vacuum-separated HfO2 (111) slab containing 5 cation planes and constructed from the non-centrosymmetric orthorhombic structure (space group Pca2_1), c as polar axis, positive polar surface functionalized with OH⁻ and negative one with H⁺, areal density 1 per 45 Å² each by r2SCAN+rVV10 (remark: not checked against measurements) → polar displacement in the film's middle as a share of the bulk's (along the bulk's direction) 103 %, polar displacement of the cations relative to the anions in the film's middle (in-plane magnitude) 0.234 Å, polar displacement of the cations relative to the anions in the film's middle (toward the positive face) 0.180 Å
a free-standing (101) film of 6 cation layers cut from polar orthorhombic (Pca21) Hf0.5Zr0.5O2, polar axis c, Hf and Zr in alternate planes, with 3 H2O taken up on each face and 1 × (H⁺ taken off on the positive face and H⁺ added on the negative face) per 37 Å² cell by r2SCAN+rVV10 (remark: not checked against measurements) → polar displacement in the film's middle as a share of the bulk's (along the bulk's direction) 107 %, polar displacement of the cations relative to the anions in the film's middle (in-plane magnitude) 0.216 Å, polar displacement of the cations relative to the anions in the film's middle (toward the positive face) 0.223 Å
vacuum-separated ZrO2 (111) slab containing 5 cation planes and constructed from the non-centrosymmetric orthorhombic structure (space group Pca2_1), P ∥ c, 1 H2O(ads) per face and 1 H⁺ transferred (+ face → − face) per 46 Å² cell by r2SCAN+rVV10 (remark: not checked against measurements) → polar displacement in the film's middle as a share of the bulk's (along the bulk's direction) 103 %, polar displacement of the cations relative to the anions in the film's middle (in-plane magnitude) 0.236 Å, polar displacement of the cations relative to the anions in the film's middle (toward the positive face) 0.181 Å
wurtzite ZnO (10-10) slab model (space group P63mc, 6 cation layers, no substrate), (2×1) cell, NH-for-O substitution at a coverage of 2 per 34 Å² on each side by r2SCAN+rVV10 (remark: not checked against measurements) → polar displacement in the film's middle as a share of the bulk's (along the bulk's direction) 101 %, polar displacement of the cations relative to the anions in the film's middle (in-plane magnitude) 0.630 Å, polar displacement of the cations relative to the anions in the film's middle (out-of-plane magnitude) 0.000 Å
a free-standing (0001) film of 3 cation layers cut from wurtzite (P63mc) GaN, 2×2 cell, with 3 × (F⁻ added on the positive face and H⁺ added on the negative face) per 35 Å² cell by r2SCAN+rVV10 (remark: not checked against measurements) → polar displacement in the film's middle as a share of the bulk's (along the bulk's direction) 101 %, polar displacement of the cations relative to the anions in the film's middle (in-plane magnitude) 0.000 Å, polar displacement of the cations relative to the anions in the film's middle (toward the positive face) 0.647 Å